Calculated properties

According to RPBE-D3//r2SCAN+rVV10, hexafluoroacetylacetone (enol) adsorbed on amorphous Si2N2O with 1.7 NH2, 3.4 OH and 3.4 NH per nm² (not dissociated, surface concentration 0.85E14 cm-2) (remark: not checked against measurements; one small patch, and a learned potential made the glass; the surface is metastable, as it has a lower form; at best metastable, as a reacted form is lower in r2SCAN+rVV10) has an adsorption energy (negative if bound) of -0.20 eV.
At the ωB97M-V//r2SCAN+rVV10 level, W(CO)6 adsorbed on amorphous Al2O3 with 7.2 OH per nm² (coverage 0.90 per nm², intact) (remark: not checked against measurements; one small patch, and a learned potential made the glass; the surface is metastable, as it has a lower form; a bond of the surface opens) shows an adsorption energy (negative if bound) of -0.86 eV.